According to r2SCAN+rVV10, the reaction Ge-Se + HCl → Ge-Cl + H-Se of one molecule with one Ge-Se bond in amorphous phase of GeSe2 (at the saddle point for breaking one 2.5 Å bond between the attacked Ge (bonded to 3 Se) and the leaving Se (bonded to 2 Ge, bond angle 93°), selected for its low transition state) (remark: a learned potential made the glass) has a Bader charge on Ge at the site of attack of 0.75 e, an atoms-in-molecules (AIM) net charge of the leaving selenium of -0.53 e, a Bader effective charge of the Cl atom originating from the molecule of -0.48 e and an AIM charge on the hydrogen atom being transferred of 0.32 e.